H2S adsorbed on bare Rh(111), coverage 1.01 per nm², intact by r2SCAN+rVV10 (remark: at best metastable, as a reacted form is lower in r2SCAN+rVV10) → shortest adsorbate–surface S–Rh distance 2.25 Å, largest-magnitude change in S-H bond length on adsorption (signed) 0.020 Å